quartz (silicon(IV) oxide) in P3221, trigonal, point defect Ir_Si, charge 0, spin 3/2, about C1 symmetry, nucleus: O with 1 Si at 1.62 Å and 1 Ir at 1.86 Å, 1.86 Å from the atom with the most spin, mean of 2 alike
functional: PBEsol on HSE06 geometries
isotropic ¹⁷O hyperfine coupling a: -4.63 MHz
axial ¹⁷O hyperfine coupling b (A∥ = a + 2b): -7.44 MHz
quadrupole coupling eQVzz/h of ¹⁷O: -4.38 MHz
net spin on the atom (in its Voronoi cell): 0.261 electrons

m-hafnium(IV) oxide, (N_O + N_O) complex, charge +3, spin 1/2, on the O site with 3 Hf at a mean 2.08 Å and the O site with 3 Hf at a mean 2.08 Å, about C1 symmetry, nucleus: O with 4 Hf at 2.11 to 2.29 Å, 2.81 Å from the atom with the most spin
functional: PBEsol on HSE06 geometries
isotropic ¹⁷O hyperfine coupling a: -2.63 MHz
axial ¹⁷O hyperfine coupling b (A∥ = a + 2b): -2.65 MHz
quadrupole coupling eQVzz/h of ¹⁷O: 0.90 MHz
net spin on the atom (in its Voronoi cell): 0.019 electrons